Computed values

[HSE06] TiCo2Al5 in I4/mmm: mean atomic volume = 13.5 Å³ per atom
[SevenNet-l3i5+D3(BJ) (machine-learned potential)] SnPtO4 in C2/m: mean atomic volume = 12.8 Å³ per atom
[r2SCAN] Zr3SnN in Cmcm: mean atomic volume = 18.4 Å³ per atom
[MACE-MPA-0 (machine-learned potential)] Ti2Co2Al in P4/mbm: mean atomic volume = 13.6 Å³ per atom